Calculated properties

PBEsol run on TaNaOCl4, neutral V_Ta in a sheet, supercell of 28 atoms finished: net spin moment of the cell = 1 μB, largest spin moment on one atom = 0.136 μB
LDA run on Ru4Si3Ge3 (#21) (remark: doubtful: it includes the strain energy of another functional's geometry) finished: energy of mixing from Ru2Ge3 and Ru2Si3 in the P-4c2 structure = 20.43 meV/atom
DSH run on BaSi2-type barium digermanide finished: calculated widest gap near the Fermi level = 1.092 eV, calculated gap between filled and empty levels = 1.092 eV [observed: band gap 1.0 eV (orthorhombic)]
r2SCAN run on Nb2Ta5N7 (#187), vanadium on the Nb site, 12.5% V-doped finished: calculated gap between filled and empty levels = 0.000 eV
HSE06 run on Ga2InP3 (#3), neutral P_In, supercell of 24 atoms finished: calculated widest gap near the Fermi level = 0.418 eV, calculated gap between filled and empty levels = 0.000 eV
HSE06 run on Nb5Te4 (#87), Mo_Nb (12-fold site), 1 of 15 replaced (remark: doubtful: the cells may differ in a second way, such as a distortion that only some of them made, so their differences needn't come from the stated change) finished: density of states within about 0.4 eV of the Fermi level = 0.266 states/eV per atom
r2SCAN run on Cu4Ni3Co(11-20) surface (#160), thickness t = 4.9 Å finished: surface energy = 2.20 J/m2
HSE06 run on CdPb2SeTe2 (#12), neutral V_Pb (next to 1 Se and 5 Te), 36-atom supercell, referenced to the pure elements (remark: doubtful: it includes the strain energy of another functional's geometry) finished: formation energy = 2.12 eV
MACE-MPA-0 (machine-learned potential) run on CdPb2S2Se (#1) finished: lowest optical phonon at the zone centre (negative if imaginary) = 34.21 cm⁻¹
r2SCAN run on Au3Ag7In2 (P3m1), neutral In vacancy (next to 3 Ag, 3 Au and 6 In), 48-atom cell finished: density of states within about 0.4 eV of the Fermi level = 0.284 states/eV per atom
r2SCAN+SOC run on SnPt3S8, neutral Sn-on-Pt antisite (site 1 of 2) in a sheet, 36-atom cell, from the pure elements (remark: doubtful: it includes the strain energy of another functional's geometry) finished: formation energy = -0.29 eV
HSE06 run on Ga4NAs3 (Amm2), neutral As vacancy (site 2 of 2), 32-atom cell, from the pure elements (remark: doubtful: it includes the strain energy of another functional's geometry) finished: formation energy = 1.83 eV
PBEsol run on Ga2CoIr (#225), neutral H_i, supercell of 32 atoms finished: density of states within about 0.4 eV of the Fermi level = 0.478 states/eV per atom, spin polarisation near the Fermi level = 13.93 %, largest spin moment on one atom = 0.529 μB
LDA run on Sr6Co2C6P5N (Pm) finished: calculated band gap = 0.47 eV
PBEsol run on BiSnAg4 (#216), Si_Bi, 1 of 4 replaced (remark: doubtful) finished: substitution energy = 1.01 eV
r2SCAN run on BiRbFr2F6 (#225) finished: lattice constant a = 9.853 Å